compound & symmetry & case & theory & remark & ΔE relative to the P$\bar{3}$m1 ordered structure (0% unlike pairs) [meV atom⁻¹] \\
\hline
TaPtSe$_4$ & P$\bar{3}$m1, #164 & P-3m1 order with 50% unlike pairs & MS-B86bl & doubtful: it includes the strain energy of another functional's geometry & 72.98 \\
ScTiPbN & P63mc & - & TM & doubtful: it includes the strain energy of another functional's geometry & 12.18 \\